DFT results

crystal; case; method; remark; log10 of the rate constant of crossing the barrier in s⁻¹ (400 °C); log10 of the rate constant of crossing the barrier in s⁻¹ (600 °C); log10 of the rate constant of crossing the barrier in s⁻¹ (800 °C); log10 of the rate constant of crossing the barrier in s⁻¹ (1000 °C)
H-covered Si(001)-2×1, with its top two layers of Ge; reaction H* + H* → H2(g) (recombinative desorption) at the two atoms of one dimer (Ge-H and Ge-H), 2.36 nm² cell; transition-state theory on rev-vdW-DF2//r²SCAN+rVV10; "r2SCAN+rVV10 missed its lab check on barriers; a higher saddle may lie on the way; a lower path may exist; other bonds change too; the surface rearranged as it relaxed"; -0.7; 2.6; 4.7; 6.2